Computed values

| compound | case | functional | remark | ⁷¹Ga QCC (C_Q) [MHz] |
|---|---|---|---|---|
| amorphous InGaZnO4 (cooled at 270 K/ps) | Ga atom (bonded to 4 O at 1.78 to 1.90 Å), defect-free, quenched sample 8 | r2SCAN with semicore states | such values missed their lab check; a learned potential made the glass | 27.5 |